[PBE+D3(BJ)] Hf2S2SeTe (space group P3m1), +2.4% biaxial strain in the (0001) plane: (0001) out-of-plane strain = -1.528 %
[r²SCAN] SbScSe₂Te (space group No. 160) (remark: doubtful: it includes the strain energy of another functional's geometry): heat of formation = -0.90 eV/atom
[PET-MAD-S 1.6 (machine-learned potential)] Y3PbC (space group Pm-3m), on the lattice of La3PbC: polycrystalline P-wave velocity = 4.060 km/s, speed of sound (shear waves, polycrystal) = 2.677 km/s, θ_D from elastic constants = 286.8 K
[PBEsol] YInGa₂O₆ (space group No. 164), biaxially strained by -3% in the (0001) plane: mean atomic volume = 11.6 Å3/atom
[PET-OMAD-S (machine-learned potential)] PbSi7C8 (space group R3m): mean atomic volume = 11.2 Å3/atom
[GFN1-xTB (tight binding)] ordered Ga₀.₈In₀.₂N (space group No. 166), biaxially strained by +1% in the (0001) plane: mean atomic volume = 11.8 Å3/atom
[r²SCAN] Sn2GePb (space group Pmm2), +1.2% shear strain between [010] and [001]: calculated electronic band gap = 0.00 eV
[PBEsol] CsLi₂Sb (space group No. 225): directionally averaged hole effective mass (harmonic mean) = 0.209 m0, elastic modulus C11 = 60.46 GPa, elastic modulus C12 = 4.35 GPa, elastic modulus C44 = -5.61 GPa
[PBEsol] Na₂LiS₃ (space group No. 38), biaxially strained by -2% in the (001) plane: a = 5.053 Å, b = 12.48 Å, cell length c = 7.427 Å, density = 2.114 g/cm3, nearest-neighbor distance averaged over all atoms = 2.431 Å, shortest S–neighbor distance in the first coordination shell = 2.130 Å
[RPBE] cubic Rb₃Bi (space group No. 225), +0.8% strain applied along the [110] axis: mean atomic volume = 51.3 Å3/atom
[PET-OMat-S (machine-learned potential)] lutetium nickel borocarbide (space group No. 139), biaxially strained by -0.5% in the (110) plane: energy difference ΔE with respect to the unstrained lattice = 0.715 meV atom⁻¹, direction-averaged in-plane stress σ_ip (positive for tension) = -2.135 GPa
[MACE-MPA-0 (machine-learned potential)] ZnCuRh₄O₈ (space group No. 216): mean atomic volume = 11.5 Å3/atom
[PBE+U] Ho2VFeO6 (space group P21/c): mean atomic volume = 11.5 Å3/atom
[PET-MAD-S 1.6 (machine-learned potential)] Zn₄WO₇ (space group No. 216): lowest optical-branch frequency at the BZ center (negative for an imaginary mode) = 69.94 cm-1
[r²SCAN] Ga₂Al₂BP₅ (space group No. 160), -4.5% strain applied along the [112̄0] axis: directionally averaged hole effective mass (harmonic mean) = 0.304 m0
[PBEsol] ordered In₀.₅Ga₀.₅AlO₃ (space group No. 8), biaxially strained by -1% in the (010) plane: a = 12.32 Å, b = 3.103 Å, cell length c = 5.780 Å, density = 5.153 g/cm3, nearest-neighbor distance averaged over all atoms = 1.820 Å, shortest Ga–neighbor distance in the first coordination shell = 1.948 Å